Calculated properties

r²SCAN run on Ca2ZnGa4Al3 [P-4m2] finished: density of states within about 0.4 eV of the Fermi level = 0.210 states/eV per atom